First-principles data

| Crystal | Space group | Functional | Remark | Result |
|---|---|---|---|---|
| ordered La2Se1.5S1.5 | Pmc2_1 | HISS | - | hole mass (harmonic mean over directions) 0.606 m_e; shear modulus (Hill average) 31.70 GPa; Young's modulus (Hill average) 82.13 GPa; highest zone-centre vibration of the computed cell 289.9 cm⁻¹; Poisson's ratio (Hill average) 0.295; longitudinal speed of sound in a polycrystal 4.441 km/s |
| Rb2Na2TiSe4 | C222 | r2SCAN+D3(BJ) | - | hole mass (harmonic mean over directions) 1.208 m_e; highest zone-centre vibration of the computed cell 351.1 cm⁻¹ |
| SrCdO2 | R-3m | vdW-DF-cx | doubtful | hole mass (harmonic mean over directions) 0.994 m_e |
| RbBTiO4 | F-43m | TASK | doubtful | hole mass (harmonic mean over directions) 1.617 m_e |
| Ca3Tl3SeS2Cl3 | Cm | r2SCAN+rVV10 | - | hole mass (harmonic mean over directions) 0.729 m_e; highest zone-centre vibration of the computed cell 254.7 cm⁻¹; energy of mixing from CaTlSeCl and CaTlSCl in the R3m structure -0.473 meV/atom |
| MgLa2ZrO6 | R-3 | LDA (VWN) | - | hole mass (harmonic mean over directions) 1.098 m_e |
| ordered Na1.5Li0.5Se | P-4m2 | PBEsol | - | hole mass (harmonic mean over directions) 0.720 m_e; shear modulus (Hill average) 13.59 GPa; Young's modulus (Hill average) 34.95 GPa; elastic constant C11 46.56 GPa; elastic constant C12 19.20 GPa |
| SrCdSSe | R3m | TM | - | hole mass (harmonic mean over directions) 0.569 m_e |
| Sr4H5F3 | P-43m | GLLB-SC | - | hole mass (harmonic mean over directions) 1.592 m_e |
| IBrCl2 | P-1 | LDA | doubtful | hole mass (harmonic mean over directions) 2.386 m_e |
| ScYAlN3 | P-3m1 | MS0 | - | hole mass (harmonic mean over directions) 0.455 m_e |
| HfZrGe2O8 | Cm | PBEsol | - | hole mass (harmonic mean over directions) 3.499 m_e; shear modulus (Hill average) 60.31 GPa; Young's modulus (Hill average) 163.1 GPa; Poisson's ratio (Hill average) 0.352; longitudinal speed of sound in a polycrystal 6.562 km/s |